Simulation summary

tetragonal CuCr5Se8 in No. 119 was studied in DFT-r2SCAN, where its electronic DOS in a window of about ±0.4 eV centered on the Fermi energy equals 0.275 states/eV per atom, its electron spin polarization in an energy window around EF equals 89.81 % and its maximum local spin moment equals 3.415 μ_B.
The (010) facet of monoclinic Fe2Zr3Si4 in No. 12 (slab thickness = 7.8 Å) was studied in DFT-HSE06 (remark: doubtful: it includes the strain energy of another functional's geometry), where its surface energy σ equals 1.32 J/m2.
Within DFT-HSE06, a (10-10)-oriented film of La3CoAl3Si2 (~12 Å thick, indexed on the ordered crystal's axes) is found to have an electronic DOS in a window of about ±0.2 eV centered on the Fermi energy of 0.404 states/eV per atom.
Neutral Al on the Ta site (AlTa) (site 2 of 3) in trigonal Zr3Ta3Al2C4 in No. 156 (supercell size: 36 atoms, reference: pure elements) was studied in DFT-HSE06 (remark: doubtful: it includes the strain energy of another functional's geometry), where its formation energy E_f equals 2.29 eV.
Within PET-OMat-S (machine-learned potential), tetragonal BaZnGe3 in No. 107 is found to have a ΔEf of -0.33 eV atom⁻¹.
A Sn atom occupying an In lattice site (SnIn) in rhombohedral Sc2InC in No. 166 (1 out of 7) was studied in MACE-MPA-0 (machine-learned potential), where its ΔE_sub equals -0.50 eV.
Within MS1, Pb substituting for Sc in ScF3 in Pm-3m (1 in 8) is found to have a M_tot per cell of 1 μ_B and a maximum local spin moment of 0.419 μ_B.
The neutral C interstitial (C(i)) in tetragonal Zr4NiGe in No. 97 (supercell size: 24 atoms, reference: pure elements) was studied in PET-OMat-S (machine-learned potential), where its formation energy E_f equals -0.46 eV.
The (10-10) facet of hexagonal Hf3PtAl3Ge2 in No. 189 (slab thickness = 5.9 Å) was studied in HSE12s, where its electronic DOS in a window of about ±0.2 eV centered on the Fermi energy equals 0.457 states/eV per atom.
Within DFT-r2SCAN, an In atom occupying an Au lattice site (InAu) in tetragonal AuAg3 in No. 139 (1 out of 8) is found to have an electronic DOS in a window of about ±0.4 eV centered on the Fermi energy of 0.257 states/eV per atom.
A Br atom occupying a S lattice site (BrS) in triclinic Cu2ZnSnSSe3 in No. 1 (1 out of 4) was studied in optB86b-vdW (remark: doubtful: it includes the strain energy of another functional's geometry), where its ΔE_sub equals 0.41 eV.
The (111) surface of Rb2ReI6 in Fm-3m (19.4 Å film) was studied in DFT-HSE06 (remark: not the ground state), where its maximum local spin moment equals 2.420 μ_B.
Within r2SCAN+rVV10+SOC, an atomically thin sheet of orthorhombic MoSeTe in No. 44 (2-layer stack) is found to have an ionization potential (IP) of 5.11 eV.
The (100) facet of tetragonal TiTa2Si2 in No. 127 (slab thickness = 13.2 Å) was studied in BEEF-vdW, where its electronic DOS in a window of about ±0.2 eV centered on the Fermi energy equals 0.623 states/eV per atom.
A Sb atom occupying a Se lattice site (SbSe) (site 1 of 3) in orthorhombic W2SSe3 in No. 25 (1 out of 12) was studied in rVV10, where its calculated widest DOS gap near the Fermi level EF equals 0.718 eV and its calculated occupied-unoccupied gap equals 0.000 eV.
Within HSEsol, tetragonal ScCo2NiC in No. 123 is found to have an electronic DOS in a window of about ±0.4 eV centered on the Fermi energy of 0.300 states/eV per atom.